Simulation summary

[r2SCAN+rVV10+SOC] HfPtSe2Te2 (space group P-3m1), S substituting for Te, 1 in 8: electronic density of states near the Fermi level (within about 0.4 eV) = 0.163 states/eV per atom
[HSE06] diplatinum silicide (space group I4/mmm, no. 139): electronic density of states near the Fermi level (within about 0.4 eV) = 0.207 states/eV per atom
[PBEsol] BaPbVO4 (space group Cmcm) (remark: doubtful: the cell and its end members may not have kept one structure): Ba₂VO₄–Pb₂VO₄ mixing energy (I4/mmm endmembers as reference) = -1.837 meV per atom
[PBEsol] Sr₂CoCuP₂ (space group P6̄m2, no. 187), (112̄0) facet, 3.9 Å film: surface energy γ = 1.08 J m⁻²
[r2SCAN+rVV10] Ta₂W₃S₉Se (space group R3m, no. 160), neutral vacant sulfur site (site 5 of 9), 45-atom cell: electronic density of states near the Fermi level (within about 0.4 eV) = 0.231 states/eV per atom
[r²SCAN] Fe₂NiGa (space group I4/mmm, no. 139), (100) facet, 3.5 Å film: electronic density of states near the Fermi level (within about 0.2 eV) = 0.661 states/eV per atom, spin polarization around the Fermi energy = -45.51 %, maximum atom-resolved spin moment = 2.926 Bohr magnetons
[LDA] LaScAl2 (space group P4/mmm), (110) surface, 10.0 Å film: work function φ = 3.17 eV
[LDA] Cu₂STe (space group I4̄2d, no. 122), (110) facet, 7.7 Å film: surface energy γ = 0.60 J m⁻²